α-GaN, nearest-neighbor Li_Ga–Hᵢ pair, charge 0, spin 1/2, about Cs symmetry, nucleus: Ga with 4 N at 1.94 to 1.95 Å, 4.76 Å from the atom with the most spin, mean of 2 alike / r2SCAN on HSE06 geometries (remark: the isotropic part lacks core polarization; in a test radical the isotropic part was over 25% off the all-electron value) / A_iso(⁶⁹Ga): -11.0 MHz / axial hyperfine coupling constant b of ⁶⁹Ga (with A∥ = a + 2b): 2.18 MHz
zinc-blende GaAs, nearest-neighbor As_Ga–Be_Ga pair, charge 0, spin 1/2, about Cs symmetry, nucleus: Ga with 4 As at 2.45 to 2.46 Å, 6.13 Å from the atom with the most spin / PBEsol on HSE06 geometries (remark: the isotropic part lacks core polarization) / A_iso(⁶⁹Ga): 52.6 MHz / axial hyperfine coupling constant b of ⁶⁹Ga (with A∥ = a + 2b): 1.42 MHz
β-Ga2O3 (C2/m), Li on Ga's site next to N on O's site, charge +2, spin 1/2, on the Ga site with 4 O at a mean 1.84 Å and the O site with 3 Ga at a mean 1.87 Å, about C1 symmetry, nucleus: Ga with 3 O at 1.80 to 1.86 Å and 1 N at 2.06 Å, 2.06 Å from the atom with the most spin / HSE06 (remark: the isotropic part lacks core polarization) / A_iso(⁶⁹Ga): -1.03 MHz / axial hyperfine coupling constant b of ⁶⁹Ga (with A∥ = a + 2b): 7.55 MHz
zinc-blende GaP (F-43m), nearest-neighbor Mg_Ga–V_P pair, charge -1, spin 1/2, about Cs symmetry, nucleus: Ga with 3 P at 2.38 to 2.41 Å, with the most spin / PBEsol on HSE06 geometries (remark: the isotropic part lacks core polarization) / A_iso(⁶⁹Ga): 1606 MHz / axial hyperfine coupling constant b of ⁶⁹Ga (with A∥ = a + 2b): 59.5 MHz
theta-Al₂O₃, nearest-neighbor Ga_Al–Hf_Al pair, charge 0, spin 1/2, on the Al site with 4 O at a mean 1.77 Å and the Al site with 6 O at a mean 1.93 Å, about C1 symmetry, nucleus: Ga with 4 O at 1.86 to 1.87 Å, part of the defect, 2.93 Å from the atom with the most spin / HSE06 (remark: this charge is never the stable one; the isotropic part lacks core polarization) / A_iso(⁶⁹Ga): 588 MHz / axial hyperfine coupling constant b of ⁶⁹Ga (with A∥ = a + 2b): 28.3 MHz